{"formula": "clean Au(100) surface after uptake of 17.8 Br atoms/nm²", "case": "reaction 1/2 Br2(g) → Br(surface), 1.34 nm² cell", "xc": "r²SCAN+rVV10", "remark": "this method missed its lab check; a rebuilt layer, which a real surface needn't reach", "mean energy change of the reaction on going from zero to this coverage [eV]": -0.73, "mean ΔE_rxn from 11.9 nm⁻² up to this coverage [eV]": -0.37}
{"formula": "m-ZrO2(-111) hydroxylated with 4.5 bridging OH nm⁻²", "case": "reaction OH* + EtOH → OEt* + H2O (EtOH = ethanol), 1.33 nm² cell, gas at 10 Pa", "xc": "transition-state theory on rev-vdW-DF2//r²SCAN+rVV10", "remark": "this method missed its lab check on sticking probabilities; an upper limit; includes a rearrangement of the surface; no saddle was found", "common logarithm of the net per-site reaction rate in s⁻¹ at 150 °C, competition from other reactions ignored": 4.5, "common logarithm of the net per-site reaction rate in s⁻¹ at 250 °C, competition from other reactions ignored": 4.5, "common logarithm of the net per-site reaction rate in s⁻¹ at 350 °C, competition from other reactions ignored": 4.4, "common logarithm of the net per-site reaction rate in s⁻¹ at 450 °C, competition from other reactions ignored": 4.4}